First-principles data

Nb at one Ti site 2.2 Å deep in the TiN(100) slab by rev-vdW-DF2 (remark: run without spin, though it may be magnetic) → h_Nb above the clean-surface top atomic plane -2.17 Å, distance of Nb from the ideal lattice position 0.03 Å, distance from the niobium atom to its nearest nitrogen neighbor 2.16 Å, distance from the niobium atom to its nearest titanium neighbor 2.93 Å, net Bader charge of Nb 1.64 e, largest shift in a host atom's position 0.09 Å
bare Ru(0001), band of the Ta-N stretch of N bonded to two C and Ta (2 modes per cell) at the reacting site after the step Ta(NMe2)5 → Ta(NMe2)4* + NMe2*, 1.0 nm² cell by rev-vdW-DF2 (remark: such values missed their lab check in r2SCAN+rVV10; the product may have lower forms) → intensity-weighted harmonic frequency ΣI_iω_i/ΣI_i 308 cm^-1
substitutional Ni on the Ti site 1.0 Å below the Si-terminated C49-TiSi2(021) surface, axes a < c < b by BEEF-vdW on rescaled rev-vdW-DF2 geometries (remark: the same calculation in rev-vdW-DF2 missed its lab check on pure metals; the real surface would probably be partly covered by its own adatoms) → energy of substituting an atom from ferromagnetic solid nickel for titanium, with the removed atom going to solid titanium 1.19 eV, energy change on moving the impurity to this site from an equivalent site 4.5 Å below the surface -1.31 eV
Ir(CH2CHCH2)(CO)3* dissociation to Ir(CH2CCH2)(CO)3* + H* on CH2CHCH2/Ir(211) with 2.2 CH2CHCH2 species/nm², 1.82 nm² cell by r2SCAN+rVV10//rev-vdW-DF2 (remark: the same calculation in rev-vdW-DF2 missed its lab check on clean surfaces' barriers) → transition-state energy relative to the gas-phase reactant -3.76 eV, change in apparent activation energy relative to the clean surface, both measured from the gas phase 0.93 eV
splitting of surface-bound SiH3Cl into surface-bound SiH2Cl and H on the Co/Si-terminated (100) face of CoSi already carrying 3.4 CH2CHCH2 adsorbates per square nanometer, 1.17 nm² cell by harmonic transition-state theory on RPBE//rev-vdW-DF2 (remark: the layer rearranges into a higher form than its reference, and a lower one may exist; it may split as it lands; the reactant is unbound in this method, so this means little) → base-10 logarithm of the forward reaction rate constant in s⁻¹ at 200 °C 11.4, base-10 logarithm of the forward reaction rate constant in s⁻¹ at 300 °C 11.7, base-10 logarithm of the forward reaction rate constant in s⁻¹ at 400 °C 11.9
SiH2Cl on tetragonal MoSi2(112), Si-terminated, precovered with (CH3)3CN (2.4 nm⁻²), 1.65 nm² cell by r2SCAN+rVV10//rev-vdW-DF2 (remark: the same calculation in rev-vdW-DF2 missed its lab check on clean surfaces; an adsorbed state may be short-lived; the clean surface's cell may differ in width) → change in adsorbate binding energy from the clean surface (positive = weakened, negative = strengthened) 0.31 eV
cubic diamond (C), magnesium–aluminum defect pair (Mg_C–Al_C), charge +1, spin 1, about C3v symmetry, nucleus: C with 4 C at 1.54 to 1.55 Å, 2.52 Å from the atom with the most spin, mean of 3 alike by HSE06 → isotropic ¹³C hyperfine coupling constant 2.85 MHz, b(¹³C) (where A∥ = a + 2b) -0.61 MHz, spin density integrated over the atom's Voronoi cell 0.010 electrons, integrated s spin density inside the atomic PAW sphere 0.001 electrons, p-orbital spin population in the atom's PAW sphere 0.008 electrons
Ge(100)-(2×1), with one H on each dimer atom, band of the skeletal bend at N bonded to two C and Hf (mixed with the torsion of CH3 bonded to C; skeletal bend at Hf bonded to Ge and three N; the lower in wavenumber of 2 such; one mode per cell) at the reacting site after the step Ge-H* + Hf(NEtMe)4 → Ge-Hf(NEtMe)3* + HNEtMe, 1.3 nm² cell by PBEsol (remark: not checked against measurements; the product may have lower forms; rough, from few k-points) → total in-plane IR intensity per cell (both components added) 14 km/mol
a 6-atom Ag cluster on monolayer MoSe2, unreacted with the surface by r2SCAN+rVV10 (remark: this method missed its lab check; the flat form isn't level) → E(heaped or upright) − E(flat-lying) -0.28 eV
amorphous mixed oxide of indium, gallium and zinc in the atomic proportions 1:3:6, nearest metal to an H on metal at an O vacancy holding two H (charge 0) by LAK ΔSCF on r2SCAN geometries (remark: not checked against measurements; a learned potential made the glass; some sites include a lasting rearrangement of the glass) → ΔEB(Ga 2p) relative to the Ga average in the defect-free film (mean of 7 sites where the atom is Ga) 0.14 eV, min. ΔBE(Ga 2p) (7 Ga sites, vs. mean Ga BE of the defect-free film) -0.25 eV, Ga 2p binding energy minus its mean over Ga atoms in the defect-free film, highest of 7 sites where the atom in question is Ga 0.55 eV, Ga 2p ΔBE spread (1σ over the 7 selected sites that are Ga) 0.27 eV
dangling bond on a Ga atom bonded to three N, with S added, near the interface of SiO2 on the polar orientations of GaN, 0.7 Å into the GaN from interface 1, the Ga face, (0001), of GaN against SiO2 by TASK (remark: one site in one model; a lower structure may be missing; the passivant also bonds to other atoms; the same calculation in HSE06 missed its lab check) → thermodynamic charge transition level ε(+1/-1) referenced to the GaN valence band maximum 1.22 eV
shorted capacitor of polar (Pca21) Hf0.5Zr0.5O2 (001) on Ti-ended TiN(111) and under Nb-ended NbN(111), 8 cation planes thick, ordered alloy, rock-salt TiN and rock-salt NbN strained to fit the film, abrupt single-domain model, polarization counted from cubic fluorite by PBEsol with a finer k-mesh on r2SCAN+rVV10 geometries (remark: not checked against measurements; an electrode reconstructed) → excess energy of the P↑ state over the P↓ state -0.36 J m⁻²
4H-SiC (space group P63mc), carbon–carbon defect pair (C_i–C_Si), in its lowest form at each charge by HSE06 (remark: not checked against measurements) → ΔV_rel (q = +1, EF = EV) 0.4 Å³, defect relaxation volume in charge state +1 at EF = E_CBM 0.8 Å³, dΔE_f/dε for (001) in-plane biaxial strain (positive in tension), q = +1, εF = 0 at the VBM -34 meV/%, minimum ∂E_form/∂ε over orientations, uniaxial tension along [100] with lateral relaxation, charge state +1, Fermi level at Ev -82 meV/%, strain coefficient of the formation energy (tension positive) for uniaxial loading along [100] with free lateral relaxation, most positive over orientations, charge +1, Fermi level at EV 125 meV/%
subsurface interstitial F under the Pd(111) surface, the most weakly bound atom of an adsorbed layer of 10.1 F atoms/nm² (6 per cell), with the others left on the surface, most stable site up to 2.15 Å deep by BEEF-vdW on rescaled rev-vdW-DF2 geometries (remark: the same calculation in rev-vdW-DF2 missed its lab check on pure metals; a host atom moved far off its site; metastable, as a structure with a displaced host atom lies lower; reference state: metastable, as a structure with a displaced host atom lies lower) → energy referenced to fluorine adsorbed on the surface 0.23 eV
amorphous mixed oxide of indium, gallium and zinc in the atomic proportions 1:1:2, O atom (neighbours Ga at 1.86 Å (which has 4 O), Zn at 1.95 Å (4 O), Zn at 1.97 Å (4 O), Zn at 2.00 Å (4 O)), defect-free, quenched sample 7, 1 eV broadening, energy scale calibrated to ZnO's measured peak by LAK with a full core hole on r2SCAN geometries (remark: not checked against measurements; a learned potential made the glass) → X-ray absorption cross-section σ at O K-edge peak 1 of 3 1.16 Mb, maximum cross-section σ_max of O K-edge absorption peak 2 of 3 1.01 Mb, peak absorption cross section σ_peak at the oxygen K edge (3rd peak out of 3) 0.51 Mb
hexagonal Co (space group P63/mmc), brittle cleavage parallel to the (11-20) crystallographic plane, cut between atomic planes 1.23 Å apart by r2SCAN+rVV10 on rescaled PBEsol geometries (remark: not checked against measurements) → ideal work of separation to form two surfaces relaxed with (1×1) periodicity 5.62 J m⁻², ideal work of separation W_sep to create two unrelaxed surfaces 5.83 J m⁻², ideal cleavage strength (rigid separation, estimated at the opening where the PBEsol stress peaks) 31.7 GPa
double-layer MoSSe with AbA BcB stacking order and S-terminated outer surfaces (planes S, Mo, Se, Se, Mo, S), at +4% biaxial strain, sites lettered from the bottom, anions in capitals by rev-vdW-DF2 (remark: not checked against measurements; sensitive to the choice of valence shells) → d_int (distance between the layers' facing atomic planes) 3.131 Å
SiO2(101) (α-cristobalite, single SiOH: 4.9 nm⁻²), O atom (in C3H11AlNO3; bonded to H and O; accepting an H bond from O) of the adsorbed product of the step O-AlH2(NMe3)* + O3 → O-AlH(NMe3)(OOOH)* (earlier: AlH3(NMe3) binds at O-H and loses H as H2), coverage 0.61 per nm² by PBEsol ΔSCF on r2SCAN+rVV10 geometries (remark: not checked against measurements; the product may have lower forms; less sure, as electrons probably drifted into a level that the hole pulls down) → O 1s binding energy shift relative to O bonded to O in gas-phase O3 -1.34 eV
hydroxylated anatase TiO2 (001) facet with 4.7 singly coordinated OH groups per nm², C atom (in C3H6O; bonded to 3 H and C; one of 2 alike) of reacted acetone (turned into C3H7O2 (with OH from the slab, on Ti)), coverage 0.78 per nm² by HSE06 ΔSCF on r2SCAN+rVV10 geometries (remark: not checked against measurements; the real surface's full reconstruction is left out; other products may be lower) → carbon 1s binding-energy shift relative to gas-phase acetone C bonded to 3 H and C -1.02 eV
amorphous In-Zn oxide (In:Zn = 5:1), In atom (bonded to 6 O; 3.17 Å from the defect) at interstitial H (charge +1; as a hydroxyl; nearest metals In at 2.4 Å, In at 2.6 Å, Zn at 2.8 Å, In at 2.8 Å and In at 2.8 Å) by r²SCAN (remark: not checked against measurements; a learned potential made the glass; without the cell's charged background, about 0.2 eV higher per unit of positive charge; with the core hole its sign may differ) → In 1s binding energy shift without final-state effects, relative to the In average in the defect-free film -0.12 eV, defect-induced initial-state shift in the In 1s binding energy of the same atom 0.09 eV
amorphous Ga-Zn oxide (Ga:Zn = 2:1), O atom (neighbours Ga at 1.86 Å (which has 4 O), Ga at 1.87 Å (4 O), Ga at 1.90 Å (5 O)), defect-free, quenched sample 6 by r²SCAN (remark: not checked against measurements; a learned potential made the glass) → O 1s binding energy shift without final-state effects, relative to the O average in the defect-free film 0.62 eV
fluorinated rutile SnO2(110), with 9.3 F per nm², reaction Sn* + 4 F* + 4 NH3(g) → Sn vacancy + Sn(NH2)4(g) + 4 HF(g) at a top Sn atom (originally bonded to 5 O and 1 F), 1.29 nm² cell by RPBE//r2SCAN+rVV10 (remark: r2SCAN+rVV10 missed its lab check on which materials etch; sensitive to the slab's thickness) → overall energy of reaction per atom etched 4.96 eV
monoclinic ZrO2 (space group P21/c), strontium–chlorine defect pair (Sr_Zr–Cl_O), charge +3, at a 3-fold site of O, C1 symmetry by RPBE at r2SCAN's lattice → ⟨d(Cl–O)⟩ (defect Cl, 2 neighbors, 72-site cell, 1 k-point) 1.728 Å
gaseous S(OH)(OtBu), name: (tert-butoxo)(hydroxo)sulfur by ωB97X-D3(BJ) → shortest distance from the central sulfur atom to a ligand oxygen atom 1.619 Å, maximum centre-to-ligand S–O distance 1.645 Å, ∠O–S–O 104 deg
amorphous mixed oxide of indium, gallium and zinc in the atomic proportions 1:1:4, O atom (bonded to 2 In and 2 Zn; 2.95 Å from the defect) at interstitial H (charge +1; as a hydroxyl; nearest metals Zn at 2.4 Å, Zn at 2.5 Å, Zn at 2.5 Å, Zn at 2.7 Å and In at 3.2 Å) by LAK on r2SCAN geometries (remark: such values missed their lab check; a learned potential made the glass) → ¹⁷O quadrupolar coupling constant C_Q 1.92 MHz
amorphous-phase GeSe2, reaction Ge-Se + H2O → Ge-OH + H-Se of one molecule with one Ge-Se bond, lowest found in a search over such bonds by PBE0-D3(BJ) on r2SCAN+rVV10 geometries (remark: barely checked against measurements; a learned potential made the glass; probably about 0.2 eV too low, to judge by coupled cluster on molecules) → energy of the transition state with respect to the separated reactants (free molecule and glass) 0.40 eV
aqueous cleavage of the Si-O bond of Si(C(CH3)3)(CH3)2-OSiH3 (a cluster model of a silylated oxide or low-k film) by F⁻, 3 further explicit waters, etchant at 1 mol/L, associative path by ωB97M-V/C-PCM//B3LYP-D4 (remark: this method missed its lab check) → overall free-energy barrier ΔG‡ (25 °C, largest climb from the reactants or any earlier minimum) 104.3 kJ/mol, common logarithm of the transition-state theory (TST) rate per bond per second in 1 molar etchant at 25 °C -5.5
loss of one H atom from adsorbed HCO to the surface, forming CO* and H*, on Al-terminated Ni2Al3(10-11) by rev-vdW-DF2 (remark: a much lower path may exist) → breaking C-H bond distance at the TS 1.59 Å, absolute value of the transition-state imaginary frequency, frozen slab 256 cm^-1, net atomic Bader charges summed over the adsorbate in the transition state -0.98 e, ZPVE correction to the forward barrier height -0.16 eV
reaction RhCp(CO)2* + O* → RhCp(CO)* + CO2* on Rh(211) precovered with 7.9 O per nm², 1.78 nm² cell by harmonic transition-state theory on RPBE//rev-vdW-DF2 (remark: the layer rearranges into a higher form than its reference, and a lower one may exist; an adsorbate's ring lies on the surface, and has nearly left its metal; the barrier may be too low, as DFT didn't follow the whole path; may be too fast, as any rise to the separated fragments isn't counted) → log10 of the forward rate constant in site⁻¹ s⁻¹ at 200 °C and unit coverages -1.0, log10 of the forward rate constant in site⁻¹ s⁻¹ at 300 °C and unit coverages 1.5, log10 of the forward rate constant in site⁻¹ s⁻¹ at 400 °C and unit coverages 3.3
reaction Al(N(CH3)2)2(dmap)* → Al(N(CH3)2)(dmap)* + N(CH3)2* on Al/Cu-terminated η2-CuAl(001) (axes b < c < a), dmap: 1-dimethylamino-2-propoxide by harmonic transition-state theory on r2SCAN+rVV10//rev-vdW-DF2 (remark: the same calculation in rev-vdW-DF2 missed its lab check on barriers) → base-10 logarithm of the forward reaction rate constant in s⁻¹ at 200 °C -2.8, base-10 logarithm of the forward reaction rate constant in s⁻¹ at 300 °C 0.2, base-10 logarithm of the forward reaction rate constant in s⁻¹ at 400 °C 2.3, log₁₀(k_−1/s⁻¹), reverse step, per site with θ = 1 for each reacting adsorbate, T = 300 °C 2.5, base-10 logarithm of the reactive sticking coefficient at 300 °C 0.0
all-amorphous Al2O3-on-SiO2 stack, Al atom (bonded to 5 O at 1.77 to 2.09 Å; 4.6 Å from the defect's centre; 1.8 Å into the amorphous Al2O3 from the interface) at interstitial H (charge +1; 0.1 Å into the amorphous Al2O3 from the interface) in a stack by r2SCAN ΔSCF on HSE06 geometries (remark: atoms' shifts narrowly missed their lab check; one small model of the interface; includes a wider rearrangement of the stack; the frozen core made Al's shifts 12% off in test molecules) → Al 2p chemical shift from the average binding energy in the bulk-like region of the amorphous Al2O3 in the absence of the defect 1.20 eV
amorphous-phase As2Se3, one HF molecule, at one cell's lowest site, centred 2.96 Å from the nearest atom of the undisturbed glass, closest contact H to Se 2.20 Å by r2SCAN on r2SCAN+rVV10 geometries (remark: not checked against measurements; a learned potential made the glass) → incorporation energy relative to the isolated gas species (negative if bound) -0.43 eV